Computed values

formula  space group  theory  remark  Y4N2STe2–Y4N2SSe2 mixing energy (C2/m endmembers as reference) [meV atom⁻¹]
Y4N2STeSe  Cm, #8  hybrid DFT (HSE06)  doubtful: it includes the strain energy of another functional's geometry  7.785